Computed values

Task: estimate the r2SCAN meta-GGA result for the (001) orthorhombic Sr3Sn surface (space group Pnma, no. 62).
Answer: adsorption energy of intact N2 (r²SCAN) -1.90 eV

Q: What does r2SCANh give for rhombohedral AlSn2NbO6 (space group R3, no. 146)?
A: The formation energy per atom is -2.4 eV per atom.

Q: What does r2SCAN meta-GGA give for orthorhombic BaSc8Sn2Te8 (space group Pmma, no. 51)?
A: The B_0 is 46 GPa.

Q: What does BEEF-vdW, on RPBE's structures give for the (10-1) monoclinic HfZrS3 surface (space group C2/m, no. 12)?
A: The adsorption energy ΔE_H calculated with the BEEF-vdW functional is 0.34 eV.

Q: What does r2SCAN meta-GGA give for trigonal LaHfSbO6 (space group P312, no. 149)?
A: The B_0 is 139 GPa.

Task: estimate the r2SCAN+rVV10 result for interstitial Ag in LiTlCd2Te4 (space group Pmn21) (remark: with one Li atom pushed out of its site).
Answer: volume change on inserting one Ag atom 10.2 Å3

Q: What does r2SCAN+U, at the ground state's structure give for monoclinic Gd3O(CO3)3(OH) (space group C2, no. 5) (site: Gd6)?
A: The estimated energy of the trivalent cerium 5d state below the bottom of the conduction band is 0.70 eV.

Q: What does r2SCAN meta-GGA give for the (11-20) wurtzite MgTe surface (space group P63mc, no. 186)?
A: The surface energy γ is 0.3 J/m2.

Task: estimate the the study of doping limits (r2SCAN, against HSE06's band edges) result for rhombohedral Sc6SeO12 (space group R-3, no. 148).
Answer: CBM energy minus n-type Fermi-level pinning energy 1.75 eV and Fermi-level limit for hole doping, measured upward from the top of the valence band 0.96 eV

Task: estimate the r2SCAN meta-GGA result for hexagonal Th3Pt5 (space group P-62m, no. 189).
Answer: ρ 15.75 g/cc, energy relative to competing phases 4 meV per atom, cohesive energy of the solid 7.10 eV per atom and density of states at the Fermi energy 0.46 per eV per atom

Q: What does HSE06 hybrid DFT give for monoclinic BaNi3Co2O10 (space group C2/m, no. 12)?
A: The formation energy per atom is -1.3 eV per atom.

Q: What does r2SCAN+rVV10 give for the (100) surface of Tl2ThTe3 (space group Pnma)?
A: The H2O adsorption energy with the functional used in this calculation is -0.41 eV.

Q: What does r2SCAN meta-GGA give for rhombohedral Tl2Zn3Mo6O16 (space group R-3m, no. 166)?
A: The ρ is 6.60 g/cc, the energy relative to competing phases is 25 meV per atom and the cohesive energy of the solid is 5.12 eV per atom.

Task: estimate the r2SCAN+rVV10 result for monoclinic In2TeSe2 (space group C2, no. 5).
Answer: ρ 6.17 g/cc and cohesive energy of the solid 3.19 eV per atom

Q: What does r2SCAN meta-GGA give for hexagonal Zr3C2As2 (space group P63/mmc, no. 194)?
A: The formation energy per atom is -0.8 eV per atom.

Q: What does r2SCAN meta-GGA give for monoclinic Mg2Zn22S23 (space group Pm, no. 6)?
A: The mean atomic volume is 20 A^3/atom.